- amorphous WO3 surface (4.1 OH nm⁻²) representing the native oxide on W compared with the amorphous SiO2 surface (4.1 OH nm⁻²), initial uptake of Hf(NO3)4 with no inhibitor, precursor at 10 Pa: transition-state theory on r²SCAN+rVV10 (no better than guessing on published processes) (remark: this method missed its lab check on sticking probabilities; first steps on ideal surfaces, not a film's selectivity; one patch of a glass that a learned potential made; the slab has a lower form; this approach missed its lab check on selectivity; uptake on oxidised W may be too high) decades of uptake selectivity, oxidised W over SiO2, at 250 °C 2.6, decades of uptake selectivity, oxidised W over SiO2, at 350 °C 3.2
- (110) face of silicon in which every outermost atom carries one hydrogen atom, SiH3Cl adsorbed, 1.25 nm² cell: HSE06-D3(BJ)//r²SCAN+rVV10 (remark: not checked against measurements) E_ads of the molecule (negative = bound) -0.29 eV
- interstitial H in amorphous In-Ga oxide (In:Ga = 3:1), 180-atom sample no. 2: HSE06 + transition-state theory with r²SCAN prefactors (remark: a learned potential made the glass; the activation energy is too high, to judge by measurements) common logarithm of the defect's diffusion coefficient in cm² s⁻¹, charge state +1, 100 °C -18.0, common logarithm of the defect's diffusion coefficient in cm² s⁻¹, charge state +1, 200 °C -14.6, common logarithm of the defect's diffusion coefficient in cm² s⁻¹, charge state +1, 300 °C -12.4, common logarithm of the defect's diffusion coefficient in cm² s⁻¹, charge state +1, 400 °C -10.8
- amorphous indium gallium zinc oxide with an atomic ratio of In:Ga:Zn = 1:3:2, O atom (bonded to 2 Ga and 1 Zn; 2.35 Å from the defect) at interstitial H (charge +1; as a hydroxyl; nearest metals Ga at 2.4 Å, Zn at 2.5 Å, Zn at 2.8 Å, Zn at 2.9 Å and Zn at 2.9 Å): HSE06 on r²SCAN geometries (remark: such values missed their lab check; a learned potential made the glass) C_Q (e²qQ/h) of ¹⁷O 4.49 MHz
- an isolated pair of neutral Ne and Hf atoms, lowest electronic state found, positive if the Hf end is positive: scalar-relativistic r²SCAN dipole moment μ at an interatomic distance of 2 Å -2.05 D, dipole moment μ at an interatomic distance of 2.2 Å -1.82 D, dipole moment μ at an interatomic distance of 2.4 Å -1.31 D, dipole moment μ at an interatomic distance of 2.6 Å -0.99 D, dipole moment μ at an interatomic distance of 2.8 Å -0.72 D, dipole moment μ at an interatomic distance of 3 Å -0.73 D
- amorphous InGaZnO4 (a-InGaZnO4), Ga atom (bonded to 5 O; to 6 O without the defect; 2.49 Å from the defect) at an O vacancy holding one H (charge -1; as H on metal; the missing O was bonded to 1 In and 3 Ga; nearest metals Ga at 2.0 Å, Ga at 2.2 Å, Ga at 2.5 Å, In at 2.5 Å and In at 2.9 Å): r²SCAN (remark: such values missed their lab check; a learned potential made the glass; metals trap two of the electrons, and in HSE06 such forms are almost never as stable as charge +1) ⁷¹Ga NMR quadrupolar coupling parameter C_Q 18.4 MHz, η (EFG) 0.12
- gaseous AlCl2(OiPr), name: dichloro(isopropoxo)aluminium: ωB97M-V//ωB97X-D3(BJ) Al 3s weight in the excess-electron MO of the relaxed anion 36 %, Al 3p weight in the excess-electron MO of the relaxed anion 34 %, Cl 3p weight in the excess-electron MO of the relaxed anion 16 %, excess-electron orbital weight outside the occupied free-atom shells (relaxed anion) 7 %, root-mean-square orbital radius r_rms of the excess electron (relaxed anion) 2.0 Å
- a-Ga-Zn-O (cation ratio Ga:Zn = 2:1), O atom (neighbours Ga at 1.85 Å (which has 4 O), Ga at 1.88 Å (3 O), Zn at 1.98 Å (4 O); 2.8 Å from the defect) at an O vacancy (charge +1; the missing O was bonded to 3 Ga; nearest metals Ga at 1.6 Å, Ga at 1.9 Å, Ga at 2.1 Å, Zn at 3.2 Å and Ga at 3.2 Å): LAK on r²SCAN geometries (remark: a learned potential made the glass; this form is never the stable one in HSE06) integrated s spin density within the atom's PAW sphere 0.007 electrons, p spin population ρ_p inside the atom's PAW sphere 0.071 electrons
- the reaction 2 [Al(N(CH3)2)3]2(g) + TiI4(g) → TiAl2(s) + 2 Al(N(CH3)2)I2(g) + 10 CH3NCH2(g) + 5 H2(g): ωB97M(2) with measured sublimation enthalpies and rev-vdW-DF2's formation energy of the solid (remark: the same calculation in ωB97M-V missed its lab check) enthalpy of reaction at 298 K 16.78 eV
- Ti2N in No. 136, W on the Ti site (W_Ti): RPBE on r²SCAN geometries (remark: not checked against measurements) defect formation energy of dissolved W, chemical potentials fixed by bulk W and bulk Ti 1.47 eV
- Si at the Σ9 (114)[1-10] symmetric tilt grain boundary in fcc Ir, one solute atom per 1.25 nm²: PBEsol (remark: only its sign in r2SCAN was checked against measurements; the parted cell's thin grains changed as it relaxed) solute-induced change in the work of separation per solute atom in the Rice-Wang model, solute staying where cleavage leaves it (negative = embrittling) -0.38 eV
- amorphous HfO2 on amorphous SiO2, O atom (bonded to 1 Si at 1.63 Å and 2 Hf at 2.13 to 2.20 Å; 4.6 Å from the defect's centre; 1.0 Å into the amorphous HfO2 from the interface) at an O vacancy (charge -1; spin moment 1 μB; 3.1 Å into the amorphous SiO2 from the interface) in a stack: HSE06 ΔSCF (remark: atoms' shifts narrowly missed their lab check; one small model of the interface; the mean of any spin-split line) O 1s core-level shift with respect to the mean binding energy in the interior of a-HfO2 without the defect 0.57 eV